Q: What does DFT-r2SCAN give for Ga5Zn3La2 in No. 115?
A: The bulk modulus is 79 GPa.

Q: What does DFT-r2SCAN give for Al6Ru5Ni in No. 71?
A: The mean atomic volume is 13.0 Å^3/atom.

Task: estimate the r²SCAN+D4 result for the Ge2Te3(001) surface in No. 12.
Answer: E_surf 0.10 J/m^2

Task: estimate the DFT-PBEsol result for InVTi2 in No. 123.
Answer: shear modulus G 57 GPa and modulus of elasticity in tension 149 GPa

Task: estimate the r²SCAN+rVV10 result for the Mg2BaO3(001) surface in No. 71 (remark: from the mean of two faces 0.9 eV apart; about 0.8 eV more on a face of like energy).
Answer: electron affinity (semilocal DFT) 0.22 eV and ionisation potential from a semi-local functional 3.93 eV

Q: What does r²SCAN+rVV10 give for CsTb2Ag3Se5 in Cmcm?
A: The bulk modulus is 49 GPa.

Task: estimate the r²SCAN+rVV10 result for Al2ZnGeN4 in No. 121.
Answer: mass density 4.77 g/cm^3, signed distance to the hull of all other phases (positive above) 9 meV atom⁻¹ and crystal binding energy relative to isolated atoms 5.08 eV per atom

Task: estimate the DFT-r2SCAN result for pyrite-type PtP2 in Pa-3.
Answer: shear modulus G 133 GPa and modulus of elasticity in tension 324 GPa

Q: What does DFT-r2SCAN give for a dilute O solute in Nb3N in No. 62?
A: The ΔH_sol(O on N site) is -4.25 eV, the solution energy of O on the N site at saturation is 0.19 eV and the misfit volume of substitutional oxygen on the nitrogen sublattice is 0.3 Å3.

Task: estimate the r²SCAN+rVV10 result for AgYTe2 in No. 166.
Answer: net spin moment 0.00 Bohr magnetons per atom

Q: What does r²SCAN+rVV10 give for dehydroxylated pyrophyllite (Al2Si4O11) in No. 2?
A: The net spin moment is 0.00 Bohr magnetons per atom.

Task: estimate the DFT-r2SCAN result for CaB4O6F2 in No. 2.
Answer: particle elongation (Gibbs–Wulff construction) 1.211, ECS flatness 2.13, largest {hkl} Wulff area fraction 51 %, weighted surface energy of the Wulff shape 0.53 J/m^2, formation energy of a 5 nm nanoparticle -2.887 eV per atom and sphericity (Wulff construction) 0.77

Task: estimate the DFT-r2SCAN result for the InNaO2(10-17) surface in No. 166.
Answer: E_surf 0.92 J/m^2

Q: What does DFT-r2SCAN give for SnIrHo in No. 189?
A: The bulk modulus is 133 GPa.

Q: What does DFT-r2SCAN give for SnZnMg in No. 216?
A: The enthalpy of formation is -0.12 eV per atom.

Task: estimate the r²SCAN+rVV10 result for Ge3Se4 in No. 12.
Answer: shear modulus G 25 GPa and modulus of elasticity in tension 65 GPa